Calculated properties

Formula & System & Functional & Remark & EA [eV] \\
\hline
MoSeTe & sheet, two layers, turned 180°, Te over Mo & DFT (LDA) & doubtful & 4.8 \\
SbGaSe$_{2}$S & 2D form, bilayer, 0° twist, Se atop Se & PBE+D3(BJ) & doubtful & 4.8 \\
SnSSe & 2D form & HSE03 & doubtful & 5.0 \\
WS2 & sheet, two layers, parallel, S over S & PBE+D3(BJ) & - & 3.8 \\
GeSb2Te4 & sheet & PBE+D2 & doubtful & 4.1 \\
InGaS$_{2}$ & 2D form, 180°-twisted bilayer, S-on-Ga stacking & DFT (LDA) & doubtful & 4.6 \\
Ga2SeS & sheet, two layers, parallel, S over Se & r2SCAN+D3(BJ) & doubtful & 3.6 \\
PbCl$_{2}$ & 2D form & DFT (LDA) & - & 4.3 \\
Bi2Te3 & sheet, two layers, parallel, Te over Te & DFT (LDA) & - & 4.6 \\
SnS2 & sheet, two layers, parallel, S over Sn & DFT (LDA) & - & 5.8 \\
Ge$_{2}$SbBiSe$_{5}$ & 2D form, bilayer, 0° twist, Se atop Se & r2SCAN+rVV10 & doubtful & 4.6 \\
SiSSe & 2D form, 2L, parallel, top-layer Se over bottom-layer S & DFT (LDA) & doubtful & 5.9 \\
InTe & 2D form, 180°-twisted bilayer, Te-on-In stacking & DFT (LDA) & - & 4.3 \\
SbNbC$_{2}$ & 2D form & PBE+D3(BJ) & doubtful & 5.0 \\
SnSb2Se2Te2 & sheet, two layers, parallel, Te over Te & HSE06@PBE & doubtful: the step to a band edge, which was taken from another method's bands, may not hold here & 4.7 \\
Al2SeS & sheet, two layers, parallel, Se over S & revPBE+D3(BJ) & doubtful & 4.1 \\